Q: What does scalar-relativistic r2SCAN give for the Si–Mn pair (neutral atoms, isolated) (lowest electronic state identified)?
A: The E<sub>HOMO</sub> at R = 1.6 Å is -4.32 eV, the E<sub>HOMO</sub> at R = 1.8 Å is -4.73 eV and the E<sub>HOMO</sub> at R = 2 Å is -5.06 eV.

Q: What does r2SCAN give for wurtzite ZnO with Mg on 33.3% of the cation sites (stress-free, one quasi-random Zn32Mg16O48 cell, uniform polarization reversal through the layered hexagonal structure) (remark: the same calculation in r2SCAN+rVV10 missed its lab check; real films switch at far lower fields)?
A: The intrinsic coercive field for forward switching, from the steepest slope of the energy path is 13.2 MV/cm and the E<sub>c</sub> (intrinsic, max. path slope, backward) is 13.2 MV/cm.

Q: What does harmonic transition-state theory on rev-vdW-DF2 give for the reaction AlH2(Me-amd)* → AlH2* + Me-amd* on Al/Co-terminated CoAl(110) (Me-amd: N,N'-dimethylacetamidinate) (remark: this method missed its lab check on barriers; the path may rise further; a much lower path may exist; only an estimate, as no saddle converged)?
A: The log10(k<sub>f</sub>/s⁻¹) at 200 °C is -3.8, the log10(k<sub>f</sub>/s⁻¹) at 300 °C is -1.4, the log10(k<sub>f</sub>/s⁻¹) at 400 °C is 0.2, the log10 of the backward rate constant in site⁻¹ s⁻¹ at 300 °C and unit coverages is 7.1 and the common logarithm of the reaction probability per molecule striking the surface from the gas at 300 °C is 0.0.

Q: What does scalar-relativistic CCSD(T) give for the B–Te pair (neutral atoms, isolated) (lowest-lying state found, measured from the free-atom dissociation limit) (remark: not checked against measurements)?
A: The interatomic potential at 1 Å is 53.04 eV, the interatomic potential at 1.1 Å is 34.12 eV, the interatomic potential at 1.2 Å is 20.98 eV, the interatomic potential at 1.3 Å is 11.84 eV, the interatomic potential at 1.4 Å is 5.627 eV and the interatomic potential at 1.5 Å is 1.524 eV.

Q: What does HSE06 on r2SCAN geometries give for an O atom (bonded to 2 Ga and 1 Zn; 1.88 Å from the defect) at interstitial H (charge -1; as a hydroxyl; nearest metals Zn at 2.7 Å, Ga at 2.7 Å, Zn at 2.7 Å, In at 2.8 Å and In at 3.0 Å) in amorphous mixed oxide of indium, gallium and zinc in the atomic proportions 4:2:3 (remark: such values missed their lab check; a learned potential made the glass; metals trap two of the electrons, and in HSE06 such forms are almost never as stable as charge +1; includes a lasting rearrangement of the glass)?
A: The ¹⁷O C_Q is 4.50 MHz.

Task: estimate the ωB97M-V//ωB97X-D3(BJ) result for the encounter complex in the gas-phase protolytic reaction of TaF<sub>5</sub> with HCOOH yielding Ta(HCOO)F<sub>4</sub> and HF (multiplicity: singlet) (remark: not checked against measurements).
Answer: enthalpy relative to the separated reactants at 298 K -112.6 kJ mol⁻¹

Task: estimate the PBEsol result for wurtzite Al0.67Sc0.33N with Zn on 4.17% of the cation sites and Si on 4.17% of the cation sites (stress-free, one quasi-random Al28Sc16Si2Zn2N48 cell) (remark: not checked against measurements).
Answer: cell parameter a 3.262 Å and c 4.995 Å

Q: What does LDA give for (La, Al) co-doped Ruddlesden-Popper Sr<sub>3</sub>Ti<sub>2</sub>O<sub>7</sub> (1 La on Sr sites and 1 Al on Ti sites per 2 formula units) (lowest arrangement found, stress-free, space group Pm, the ideal Ruddlesden-Popper cell's axes a ≤ b) (remark: the same calculation in r2SCAN+rVV10 missed its lab check; functionals disagree on whether it's polar; its symmetry isn't settled)?
A: The soft-mode frequency along the a axis is 16 cm^-1, the soft-mode frequency (E ∥ b) is 16 cm^-1, the soft-mode frequency ω<sub>s</sub> in the c direction is 209 cm^-1, the soft-mode fraction of the ionic dielectric constant along a is 0.48, the proportion of the ionic dielectric response along b arising from the soft phonon is 0.48 and the relative contribution of the soft mode to the lattice dielectric constant along c is 0.14.